crystal  space group  case  functional  remark  result
InTe  Fm-3m  Ir substituting for In, 1 in 16  HSE06  -  DOS within ~0.4 eV of EF 0.347 states/eV per atom
Nb2VAu2  I4/mmm, no. 139  Mo_V defect, 1 in 5  r2SCAN  -  DOS within ~0.4 eV of EF 0.658 states/eV per atom
Zr3N2  R-3c, no. 167  Pb_Zr defect, 8.33% Pb  PBEsol  -  DOS within ~0.4 eV of EF 0.485 states/eV per atom
Re4Al11  P-1  neutral Al vacancy (site 4 of 6), 30-atom cell  HSE06  -  DOS within ~0.4 eV of EF 0.250 states/eV per atom
NiAgCu2  I4/mmm, no. 139  -  rev-vdW-DF2  -  DOS within ~0.4 eV of EF 0.630 states/eV per atom
Sn8Si4Ge11N  Amm2, no. 38  -  r2SCAN  -  DOS within ~0.4 eV of EF 0.189 states/eV per atom
CaNb11Au4  Cc, no. 9  far pair  HSE06  -  DOS within ~0.4 eV of EF 0.785 states/eV per atom
YB4 (yttrium tetraboride)  P4/mbm, no. 127  Ta_Y defect, 1 in 8  optB86b-vdW  -  DOS within ~0.4 eV of EF 0.135 states/eV per atom
MnAl (manganese aluminum)  Pm-3m, no. 221  Zn_Mn defect, 1 in 16  r2SCAN  -  DOS within ~0.4 eV of EF 0.491 states/eV per atom; spin polarisation of the electronic states near the Fermi level -40.21 %; total spin magnetic moment of the cell 47.86 μB; maximum local spin moment 3.411 μB
Si5C  P2/m, no. 10  neutral Vac_C defect, 24-atom cell  r2SCAN  -  DOS within ~0.4 eV of EF 0.177 states/eV per atom
Ca5Zn3  Fmmm  Cu substituting for Zn (8-fold site), 1 in 12  HSE06  -  DOS within ~0.4 eV of EF 0.651 states/eV per atom
Ta5Al3  Fmmm, no. 69  Hf_Ta defect (14-fold site), 1 in 20  PBEsol  -  DOS within ~0.4 eV of EF 0.528 states/eV per atom
FeSn2  I4/mcm  Nb substituting for Fe, 25% Nb  HSE12s  not the ground state  DOS within ~0.4 eV of EF 0.427 states/eV per atom; spin polarisation of the electronic states near the Fermi level 2.94 %; total spin magnetic moment of the cell 8.156 μB; maximum local spin moment 3.433 μB
Sc2NiGa  P4/mmm, no. 123  neutral Vac_Ga defect, 32-atom cell  r2SCAN  -  DOS within ~0.4 eV of EF 0.610 states/eV per atom
La2Au3Al4Ge  P-4m2  neutral La interstitial, 30-atom cell  BEEF-vdW  -  DOS within ~0.4 eV of EF 0.375 states/eV per atom
CrPd6Sn  P4/mmm, no. 123  neutral Cr_Sn defect, 32-atom cell  BLYP  -  DOS within ~0.4 eV of EF 1.041 states/eV per atom; spin polarisation of the electronic states near the Fermi level 45.14 %; total spin magnetic moment of the cell 15.07 μB; maximum local spin moment 3.198 μB
Ga3BN2As2  Cm, no. 8  neutral Vac_Ga defect (site 3 of 3), 32-atom cell  r2SCAN  -  DOS within ~0.4 eV of EF 0.113 states/eV per atom
Nb6WCN6  Cm, no. 8  -  BEEF-vdW  -  DOS within ~0.4 eV of EF 0.164 states/eV per atom
KNa2  P63/mmc, no. 194  -  BLYP  -  DOS within ~0.4 eV of EF 0.542 states/eV per atom
Sc3Cu6Ga5  C2/m, no. 12  neutral Vac_Ga defect (5-fold site), 28-atom cell  HISS  -  DOS within ~0.4 eV of EF 0.359 states/eV per atom
Zr5Sb3Se  P63/mcm, no. 193  P_Se defect, 1 in 4  SOGGA  -  DOS within ~0.4 eV of EF 0.570 states/eV per atom
Sr2Zn3Ga4Si  P-4m2, no. 115  -  PBEsol  -  DOS within ~0.4 eV of EF 0.319 states/eV per atom
Ni (nickel)  -  Nb_Ni defect, 1 in 27  OFR2  -  DOS within ~0.4 eV of EF 1.337 states/eV per atom; spin polarisation of the electronic states near the Fermi level -57.68 %; maximum local spin moment 0.634 μB
MoAlN2  P3m1, no. 156  C_N defect (next to 3 Al and 1 Mo), 25% C  rev-vdW-DF2  -  DOS within ~0.4 eV of EF 0.450 states/eV per atom
HfRhSn  P-62c, no. 190  neutral Vac_Rh defect (10-fold site), 36-atom cell  HSE06  -  DOS within ~0.4 eV of EF 0.249 states/eV per atom
NbMoSe3Te  Pmn21, no. 31  -  LDA  -  DOS within ~0.4 eV of EF 0.662 states/eV per atom
HfTi2C2N  I4mm, no. 107  neutral H_i defect, 30-atom cell  AM05  -  DOS within ~0.4 eV of EF 0.276 states/eV per atom
La2AgAl7  P-4m2  neutral La-on-Al antisite (site 2 of 5), 40-atom cell  PBEsol  -  DOS within ~0.4 eV of EF 0.427 states/eV per atom
PtPdIn  C2/m, no. 12  neutral Pt_Pd defect, 36-atom cell  vdW-DF  -  DOS within ~0.4 eV of EF 0.356 states/eV per atom
Ir2Ni8Zn  C2/m, no. 12  Ag_Ir defect, 1 in 6  PBEsol  -  DOS within ~0.4 eV of EF 1.559 states/eV per atom; spin polarisation of the electronic states near the Fermi level -4.76 %; maximum local spin moment 0.128 μB
BaNbP2O8  P-3m1  -  r2SCAN+rVV10  -  DOS within ~0.4 eV of EF 0.383 states/eV per atom
Ca2PtPd3Al4  P-4m2, no. 115  neutral C_i defect, 30-atom cell  HSE06  -  DOS within ~0.4 eV of EF 0.358 states/eV per atom